PBE+U predicts that Ni2RbCsCl6 (P-6m2, #187) (remark: doubtful: it includes the strain energy of another functional's geometry) has an energy of mixing from RbNiCl3 and CsNiCl3 in the P63/mmc structure of 1.859 meV/atom.